an O vacancy holding one H in amorphous In-Ga-Zn oxide (In:Ga:Zn = 1:3:2), mean over sites
functional: DD-PBE0 + transition-state theory with r2SCAN prefactors
remark: a learned potential made the glass; not checked against measurements
log10 of the lowest-barrier hop's rate per second (charge +1, H moves among the metals, at 400 °C): 0.4

interstitial H in amorphous Ga-Sn-Zn-O with an Ga:Sn:Zn atomic ratio of 1:2:4, averaged across sites
functional: r2SCAN + transition-state theory
remark: a learned potential made the glass; not checked against measurements
log10 of the lowest-barrier hop's rate per second (charge -1, H moves among the metals, at 100 °C): 3.5
log10 of the lowest-barrier hop's rate per second (charge -1, H moves among the metals, at 250 °C): 6.3
log10 of the lowest-barrier hop's rate per second (charge -1, H moves among the metals, at 400 °C): 7.9

interstitial H in non-crystalline In-W oxide of metal ratio In:W = 5:1, averaged across sites
functional: HSE06 (relaxed in HSE06) + transition-state theory with r2SCAN prefactors
remark: a learned potential made the glass; not checked against measurements; in r2SCAN it would probably ionise first at some sites
log10 of the lowest-barrier hop's rate per second (charge -1, H moves among the metals, at 100 °C): 4.1
log10 of the lowest-barrier hop's rate per second (charge -1, H moves among the metals, at 250 °C): 6.6
log10 of the lowest-barrier hop's rate per second (charge -1, H moves among the metals, at 400 °C): 8.0

Cl interstitial in amorphous InGaZnO4 (cooling rate 3 K/ps), averaged across sites
functional: DD-PBE0 + transition-state theory with r2SCAN prefactors
remark: a learned potential made the glass; not checked against measurements; a lower hop is often missed; one hop doesn't show how mobile it is
log10 of the lowest-barrier hop's rate per second (charge -1, Cl moves to another place, at 100 °C): -2.9
log10 of the lowest-barrier hop's rate per second (charge -1, Cl moves to another place, at 250 °C): 1.5
log10 of the lowest-barrier hop's rate per second (charge -1, Cl moves to another place, at 400 °C): 4.0

interstitial O in amorphous In-Ga-Zn oxide (In:Ga:Zn = 1:1:4), mean over sites
functional: HSE06 + transition-state theory with r2SCAN prefactors
remark: a learned potential made the glass; not checked against measurements; it may sooner change its charge at some sites; a lower hop is often missed
log10 of the lowest-barrier hop's rate per second (charge -2, the spare oxide ion moves on, at 100 °C): 3.0
log10 of the lowest-barrier hop's rate per second (charge -2, the spare oxide ion moves on, at 250 °C): 5.8
log10 of the lowest-barrier hop's rate per second (charge -2, the spare oxide ion moves on, at 400 °C): 7.3

interstitial Cl in amorphous In-Ga-Zn-O with an In:Ga:Zn atomic ratio of 10:1:1, averaged across sites
functional: HSE06 + transition-state theory with r2SCAN prefactors
remark: a learned potential made the glass; not checked against measurements; a lower hop is often missed; one hop doesn't show how mobile it is
log10 of the lowest-barrier hop's rate per second (charge -1, Cl moves to another place, at 100 °C): -12.1
log10 of the lowest-barrier hop's rate per second (charge -1, Cl moves to another place, at 250 °C): -4.8
log10 of the lowest-barrier hop's rate per second (charge -1, Cl moves to another place, at 400 °C): -0.7

interstitial H in amorphous In-Mg oxide (In:Mg = 5:1), mean over sites
functional: r2SCAN + transition-state theory
remark: a learned potential made the glass; not checked against measurements
log10 of the lowest-barrier hop's rate per second (charge +1, the proton moves to another O, at 100 °C): 6.2
log10 of the lowest-barrier hop's rate per second (charge +1, the proton moves to another O, at 250 °C): 8.1

interstitial O in amorphous Ga2O3, mean over sites
functional: r2SCAN + transition-state theory
remark: a learned potential made the glass; not checked against measurements; it may sooner change its charge at most sites; a lower hop is often missed
log10 of the lowest-barrier hop's rate per second (charge 0, the O-O bond passes to another pair of O, at 100 °C): -1.3
log10 of the lowest-barrier hop's rate per second (charge 0, the O-O bond passes to another pair of O, at 250 °C): 2.8
log10 of the lowest-barrier hop's rate per second (charge 0, the O-O bond passes to another pair of O, at 400 °C): 5.2

H interstitial in amorphous SnO2, averaged across sites
functional: r2SCAN + transition-state theory
remark: a learned potential made the glass; not checked against measurements
log10 of the lowest-barrier hop's rate per second (charge +1, the proton moves to another O, at 100 °C): 5.7
log10 of the lowest-barrier hop's rate per second (charge +1, the proton moves to another O, at 250 °C): 7.7
log10 of the lowest-barrier hop's rate per second (charge +1, the proton moves to another O, at 400 °C): 8.8